First-principles data

tetragonal O1 Se5 W2 (No. 139)
functional: DFT-r2SCAN
ΔH_f: -0.14 eV/atom

AuGeTe4 (C2/m), -2.4% biaxial strain in the (010) plane
functional: DFT-r2SCAN
atomic volume: 26.4 A^3/atom